Calculations on a hydroxyl's O at an O vacancy holding two H (charge +2) in amorphous InGaZnO4 quenched at 3 K/ps with LAK ΔSCF on r2SCAN geometries (remark: a learned potential made the glass; without the cell's charged background, about 0.2 eV higher per unit of positive charge; some sites include a lasting rearrangement of the glass) yield a core-level O 1s binding-energy shift (relative to its element's mean in the defect-free film, mean over 7 sites) of 1.53 eV, a core-level O 1s binding-energy shift (relative to its element's mean in the defect-free film, lowest of 7 sites) of 0.73 eV and a core-level O 1s binding-energy shift (relative to its element's mean in the defect-free film, highest of 7 sites) of 2.11 eV.